Simulation summary

| Crystal | Case | Theory | Remark | Result |
|---|---|---|---|---|
| a rearranged form of bare β-Si3N4(0001), after replacing 2 N by 3 O at 0.7 places per nm² | 1.50 nm² cell | r2SCAN+rVV10 | from a provisional projection | mean O-Si ICOHP (added O bonded to 2 Si) -8.40 eV; mean O-Si bond order ICOBI (added O bonded to 2 Si) 0.75 |
| Si0.5Ge0.5(100) with 1.6 O atoms per nm² adsorbed onto its 2×1 phase of doubly Cl-occupied dimers (one Cl on each atom) | periodic surface cell, 1.23 nm² in area | r2SCAN+rVV10 | a rebuilt layer, which a real surface needn't reach; from a provisional projection; one random arrangement of the alloy | mean O-Si ICOHP (added O bonded to 1 Ge and 1 Si) -9.07 eV; mean O-Si bond order ICOBI (added O bonded to 1 Ge and 1 Si) 0.83; mean O-Ge ICOHP (added O bonded to 1 Ge and 1 Si) -6.84 eV; mean O-Ge bond order ICOBI (added O bonded to 1 Ge and 1 Si) 0.72 |